First-principles data

We ran transition-state theory on r2SCAN+rVV10 on the reaction [CH3O3S]* + HfCl4 → Cl* + [CH3O3S]HfCl3 at a full inhibitor layer of methanesulfonic acid (bound by MeSO3H + NH2* → CH3SO3* + NH3; 3.4 per nm²), less one molecule per cell, on a-Si3N4 surface bearing 4.3 NH2 groups and 4.3 NH groups per nm² (10 Pa gas pressure, 1.16 nm² cell) (remark: not checked against measurements; its edge-sharing tetrahedra may be unusually reactive; one patch of a glass that a learned potential made; the slab has a lower form; with estimated vibrations) and found that its log10 of the prefactor of the reaction from the adsorbed state in s⁻¹ at 250 °C is 13.1 and its log10(k/s⁻¹) from the adsorbed state at 250 °C is -6.7.